Calculated properties

Crystal	System	Theory	Remark	Result
polar Pca2₁ phase of Hf₀.₂₅Zr₀.₇₅O₂ with 6.25 cat.% Ba and compensating vacancies on 3.12% of O sites	no applied stress, one SQS realization with cell contents Zr₂₃Hf₇Ba₂O₆₂	PBEsol	not checked against measurements	calculated energy band gap (counting any defect levels) 3.66 eV
antipolar Pbca phase of Hf₀.₅Zr₀.₅O₂ with Mg substituted on 3.12% of the cation sites and 1.56% of the O sites vacant for charge compensation	no applied stress, one SQS realization with cell contents Zr₁₆Hf₁₅MgO₆₃	r2SCAN	not checked against measurements	energy above the polar orthorhombic phase (Pca2_1) -10.0 meV per formula unit
organosilicate glass (SiCOH) with CH2 as a quarter of its bridges (modelled as Si32C16O48H32)	reaction Si-O + HF → Si-F + H-O of one molecule with one Si-O bond, at one 1.63 Å bond picked as typical, with the attacked Si bonded to 4 O, and the leaving O to 2 Si at an angle of 144° to the bond	rev-vdW-DF2 on r²SCAN+rVV10 geometries	barely checked against measurements; the glass is a bond-switching model; probably about 0.2 eV too low, to judge by coupled cluster on molecules; the highest of 2 saddles	transition state energy ETS (referenced to the free gas and pristine glass) 1.04 eV; energy barrier relative to the most stable pre-reaction complex at the bond 1.51 eV
an isolated pair of neutral C and N atoms	lowest electronic state found, head-on collision, by centre-of-mass energy	scalar-relativistic CCSD(T)	not checked against measurements	turning-point distance for a collision energy of 1000 eV 0.2046 Å; turning-point distance for a collision energy of 3000 eV 0.1088 Å